Rb3AuC4N4 [R3c, no. 161] | PET-OMat-S (machine-learned potential) | ΔHf: -0.23 eV per atom
ZnCN2 [I-42d] | r²SCAN | ΔHf: -0.18 eV per atom
Na2TlPSe4 [I-42m, no. 121] | r²SCAN+SOC | ΔHf: -0.70 eV per atom
Ta-Ni-Cu compound TaNi4Cu [F-43m, no. 216] | MACE-MPA-0 (machine-learned potential) | ΔHf: -0.21 eV per atom
CsKLi2ZrTe4 [P2, no. 3] | PET-OMAD-S (machine-learned potential) | ΔHf: -1.00 eV per atom
SrLa2O4 (strontium lanthanum oxide) [Fd-3m, no. 227] | r²SCAN | ΔHf: -3.41 eV per atom
BaRaPb2F8 [P4/mmm] | PBEsol | ΔHf: -3.08 eV per atom
Ga2AlP2Sb [Imm2] | PBEsol+D3(BJ) (remark: doubtful: it includes the strain energy of another functional's geometry) | ΔHf: -0.24 eV per atom